Computed values

| Formula | Space group | Theory | Average hole effective mass (G0W0) [mₑ] |
|---|---|---|---|
| wurtzite aluminum arsenide | P63mc | G₀W₀@r²SCAN, with spin-orbit coupling where it matters, averaged at 300 K, over all directions | 0.619 |
| Sr3Ga3TaSi2O14 | P321 | G₀W₀@r²SCAN, with spin-orbit coupling where it matters, averaged at 300 K, over all directions | 2.79 |